| Compound | System | Theory | P-Si bond length of the newly formed bond in the product [Å] | H-Si bond length of the newly formed bond in the product [Å] |
|---|---|---|---|---|
| otherwise H-saturated 4H-SiC(0001) | reaction PH3(g) → PH2* + H* (dissociative adsorption) at two neighbouring top atoms (bare Si and bare Si), 0.98 nm² cell | r2SCAN+rVV10 | 2.28 | 1.49 |